Computed values

1. Si0.5Ge0.5(100) with coadsorbed OH (on every dimer Si) and H (on every dimer Ge) in an alternating-side pattern along the row, etch step (*Ge)2(*GeH)Si(OH) + HF(g) + H2O(g) → (*Ge)2SiF(OH) + *GeH2 + H2O(g) (HF breaking the Si-Ge dimer bond, with H2O as the proton's relay), at the Si that starts bonded to O at 1.66, Ge at 2.39, Ge at 2.39 and Ge at 2.46 Å, whose 2.46 Å bond breaks, 1.22 nm² cell: r2SCAN+rVV10 (remark: one random arrangement of the alloy) length of the new Si-F bond in the product 1.60 Å, length of the new Ge-H bond in the product 1.52 Å
2. amorphous Ga-Zn oxide (Ga:Zn = 1:2), Zn atom (bonded to 5 O; 3.84 Å from the defect) at an O vacancy (charge 0; the missing O was bonded to 1 Ga and 3 Zn; nearest metals Zn at 1.4 Å, Ga at 1.7 Å, Zn at 1.9 Å, Zn at 2.4 Å and Zn at 3.4 Å): r²SCAN (remark: not checked against measurements; a learned potential made the glass; with the core hole its sign may differ) initial-state Zn 1s binding-energy shift (relative to its element's mean in the defect-free film) 0.05 eV, initial-state Zn 1s binding-energy shift (relative to the same atom without the defect) 0.07 eV
3. ZrSi2 (Cmcm, No. 63), C trapped at a vacancy of Zr, C next to 3 Si and 1 Zr: r²SCAN Bader charge of C -2.49 e, Bader volume of C 15.7 Å³
4. gaseous CuCl(NCMe), name: (acetonitrile)chlorocopper: binary-encounter-Bethe (BEB) theory on G0W0 levels//ωB97X-D3(BJ) (remark: not checked against measurements) electron-impact ionization rate coefficient (Maxwellian electrons, kT = 2 eV) 4.6e-16 m³/s, electron-impact ionization rate coefficient (Maxwellian electrons, kT = 3 eV) 3.1e-15 m³/s, electron-impact ionization rate coefficient (Maxwellian electrons, kT = 5 eV) 1.7e-14 m³/s, electron-impact ionization rate coefficient (Maxwellian electrons, kT = 10 eV) 8.6e-14 m³/s
5. CdI2-type CaCl2 bilayer with antiparallel AbC AcB stacking, sites lettered from the bottom, anions in capitals: LDA (remark: not checked against measurements) valence band maximum relative to the vacuum above -8.176 eV, conduction band minimum relative to the vacuum above -2.973 eV
6. amorphous InGaZnO4 with 6.9 OH groups/nm², surface O atom (bonded to Zn and 2 Ga, and to Ta of the adsorbate; 0.6 Å below the adsorbate-free surface's top heavy atom) beside the adsorbed product of the step O-H* + O-Ta(NtBu)(NEt2)2* → (O)2Ta(NtBu)(NEt2)* + HNEt2 (earlier: Ta(NtBu)(NEt2)3 binds at O-H and loses NEt2 as HNEt2), coverage 0.86 per nm²: PBEsol ΔSCF on r2SCAN+rVV10 geometries (remark: its lab check passed, but had no case like this; one small patch, and a learned potential made the glass; the surface is metastable, as it has a lower form; the product may have lower forms) core-level O 1s binding energy (from the vacuum level of the adsorbate-free surface, calibrated to one measured line) 535.16 eV, core-level O 1s binding-energy shift (relative to the substrate's own line) 0.51 eV
7. a-InGaZnO (In:Ga:Zn = 2:1:2), Zn atom (bonded to 4 O; 3.64 Å from the defect) at an O vacancy with one H 3.5 Å away (charge -1; as H on metal; the missing O was bonded to 1 In, 1 Ga and 1 Zn; the metals nearest to the vacant site are Zn at 1.7 Å, In at 1.9 Å, In at 2.4 Å, Zn at 3.3 Å and In at 3.4 Å): r²SCAN (remark: not checked against measurements; a learned potential made the glass; it may ionize in a larger cell; metals trap two of the electrons, and in HSE06 such forms are almost never as stable as charge +1; without the cell's charged background, about 0.2 eV higher per unit of positive charge; with the core hole its sign may differ) initial-state Zn 1s binding-energy shift (relative to its element's mean in the defect-free film) -0.40 eV, initial-state Zn 1s binding-energy shift (relative to the same atom without the defect) -0.01 eV
8. rs-Al0.67Sc0.33N doped with 2.08 cation% Si and 2.08 anion% C, stress-free, one quasi-random Al31Sc16SiCN47 cell: r²SCAN (remark: not checked against measurements) lattice constant a 4.221 Å